We ran HSE on Ba2Ag2Cu2Se3S (space group Cm) (remark: doubtful: the cell and its end members may not have kept one structure) and found that its enthalpy of mixing ΔH_mix from the Cmme end members BaAgCuSe₂ and BaAgCuS₂ is 2.146 meV per atom.